First-principles data

Crystal  Symmetry  Case  Method  Remark  Calculated min. direct gap [eV]  observed
MgCdSn2O4  P4mm  -  PBE0@PBE  -  2.602  -
Na2AuP  No. 63  +0.5% uniaxial strain along [001]  GW (G0W0@PBE)  -  0.580  -
Sn3SeTe2  P-3m1  at 2 GPa  PBE0  doubtful: the step to a band edge, which was taken from another method's bands, may not hold here  0.325  -
BaAg2Se2  No. 164  -  GW (G0W0@PBE)  -  1.230  -
CaCu2O2  No. 141  -  PBE+D3  -  1.401  -
AlInN2  Pm  -  DFT-PBE  -  1.848  Al0.5In0.5N (alloy, wurtzite, P63mc): optical gap = 2.56 eV (film, sputtered on sapphire, degenerate n-type 10^20-10^21 cm-3, Burstein-Moss shifted)
Au2BiScO4  No. 164  -  WC  -  1.844  -
In2CH2  I-4m2  -  DFT (r2SCAN)  -  1.324  -